{"formula": "the reaction CoH(PF3)4* + H* → Co(PF3)4* + H2* on Al/Co-terminated CoAl(110)", "xc": "rev-vdW-DF2", "remark": "this method puts whole depositions too far uphill", "ΔEr (each adsorbed species calculated separately) [eV]": -0.37}
{"formula": "the reaction SiCl2I2* → SiClI2* + Cl* on Mo/Si-terminated tetragonal MoSi2(110)", "xc": "rev-vdW-DF2", "remark": "not checked against measurements", "ΔEr (each adsorbed species calculated separately) [eV]": -0.74}
{"formula": "reaction CN* → C* + N* on Ni/Si-terminated NiSi(010) (axes b < a < c)", "xc": "r2SCAN+rVV10//rev-vdW-DF2", "remark": "not checked against measurements", "ΔEr (each adsorbed species calculated separately) [eV]": -0.59}
{"formula": "surface reaction Mo(CH2CHCH2)(CO)2_ads → Mo(CH2CHCH2)(CO)_ads + CO_ads over Mo(110)", "xc": "rev-vdW-DF2", "remark": "this method puts whole depositions too far uphill", "ΔEr (each adsorbed species calculated separately) [eV]": 0.08}
{"formula": "reaction Ru(EtCp)* → Ru(cyclo[C(CHCH3)CHCHCHCH])* + H* on Al-terminated RuAl(100)", "xc": "RPBE//rev-vdW-DF2", "remark": "this method puts whole depositions too far uphill", "ΔEr (each adsorbed species calculated separately) [eV]": 0.78}
{"formula": "the reaction Al(N(CH3)2)2* → Al(N(CH3)2)* + N(CH3)2* on Al-terminated θ-CuAl2(001)", "xc": "r2SCAN+rVV10//rev-vdW-DF2", "remark": "this method puts whole depositions too far uphill", "ΔEr (each adsorbed species calculated separately) [eV]": 0.15}
{"formula": "reaction N2* → 2 N* on N-terminated ε-TaN(10-11)", "xc": "optB88-vdW//rev-vdW-DF2", "remark": "not checked against measurements", "ΔEr (each adsorbed species calculated separately) [eV]": -1.47}
{"formula": "SiClCH2CHCH2 dissociation into CH2CHCH2 and SiCl on the Si-terminated (011) surface of PtSi (lattice axes b < a < c)", "xc": "RPBE//rev-vdW-DF2", "remark": "not checked against measurements", "ΔEr (each adsorbed species calculated separately) [eV]": 0.27}